Task: estimate the HSE06 (relaxed in HSE06) result for one Cl atom replacing one O atom in amorphous In-Ga-Zn oxide (In:Ga:Zn atomic ratio 3:2:1) (O site, original bond lengths 2.01 Å (Zn), 2.04 Å (In), 2.10 Å (In)) (remark: a learned potential made the glass; not checked against measurements; one site in one model).
Answer: Fermi level, counted upwards from the conduction band minimum, at which the ion takes two electrons and parts into a neutral O vacancy and a distant ion (charge +1) 0.46 eV

Task: estimate the HISS result for a substitutional chlorine impurity (Cl_O) in amorphous Ga<sub>2</sub>O<sub>3</sub> (3-fold O site, pre-defect bonds to Ga of 1.81/1.89/1.90 Å) (remark: a learned potential made the glass; not checked against measurements; one site in one model; includes a lasting rearrangement of the glass).
Answer: Fermi level, counted upwards from the conduction band minimum, at which the ion takes two electrons and parts into a neutral O vacancy and a distant ion (charge +1) -0.64 eV

Task: estimate the DD-PBE0 result for a substitutional chlorine impurity (Cl_O) in amorphous InGaZnO<sub>4</sub> (O site, original bond lengths 1.82 Å (Ga), 2.10 Å (In), 2.11 Å (In)) (remark: a learned potential made the glass; not checked against measurements; one site in one model).
Answer: Fermi level, counted upwards from the conduction band minimum, at which the ion takes two electrons and parts into a neutral O vacancy and a distant ion (charge +1) 0.37 eV

Task: estimate the r2SCAN result for one Cl atom replacing one O atom in amorphous In-Zn oxide (In:Zn atomic ratio 1:2) (average over sites) (remark: a learned potential made the glass; not checked against measurements; the sites that gave a value needn't be typical; some of the neutral vacancies are shallow in r2SCAN, and may ionise in a larger cell).
Answer: Fermi level, counted upwards from the conduction band minimum, at which the ion takes two electrons and parts into a neutral O vacancy and a distant ion (charge +1) 0.74 eV

Q: What does HSE06 give for F on O's site in amorphous Ga-Zn oxide (Ga:Zn = 1:1) (at an O site originally bonded to Ga at 1.84 Å, Ga at 1.86 Å, Zn at 1.94 Å) (remark: a learned potential made the glass; not checked against measurements; one site in one model)?
A: The Fermi level, counted upwards from the conduction band minimum, at which the ion takes two electrons and parts into a neutral O vacancy and a distant ion (charge +1) is 0.09 eV.